Calculated properties

With RPBE//rev-vdW-DF2, we obtain for the reaction Ru(MeCp)2(g) + 5/2 (CH3)3CNH2(g) → Ru(s) + 39/4 C2H4(g) + 5/2 HCN(g) (remark: this method missed its lab check, putting depositions too far uphill) an electronic reaction energy of 9.02 eV, a reaction free energy with each gas at 1 bar (200 °C) of 1.12 eV, a reaction free energy with each gas at 1 bar (300 °C) of -0.33 eV and a reaction free energy with each gas at 1 bar (400 °C) of -1.77 eV.
With optB88-vdW//rev-vdW-DF2, we obtain for the reaction Rh(CH2CHCHCH2)Cp(g) + 1/2 CH3OH(g) → Rh(s) + CH2CHCHCH2(g) + 1/2 HCHO(g) + 5/2 C2H2(g) + 1/2 H2(g) (remark: this method missed its lab check, putting depositions too far uphill) an electronic reaction energy of 5.43 eV, a reaction free energy with each gas at 1 bar (200 °C) of 2.66 eV, a reaction free energy with each gas at 1 bar (300 °C) of 2.15 eV and a reaction free energy with each gas at 1 bar (400 °C) of 1.65 eV.
Calculations on Mo(s) formation from MoO₂Br₂(g) and 3 CH₃CH(CH₃)OH(g) with 3 CH₃C(CH₃)O(g), 2 HBr(g) and 2 H₂O(g) as by-products with rev-vdW-DF2 (remark: this method missed its lab check, putting depositions too far uphill) yield an electronic reaction energy of 2.83 eV, a reaction free energy with each gas at 1 bar (200 °C) of 0.19 eV, a reaction free energy with each gas at 1 bar (300 °C) of -0.28 eV and a reaction free energy with each gas at 1 bar (400 °C) of -0.74 eV.